swedenborgite Be4NaO7Sb by HSE -> calculated band gap 5.7 eV
Ge10Rh4Yb5 [#127] by r²SCAN -> net magnetization 0.0 Bohr magnetons per atom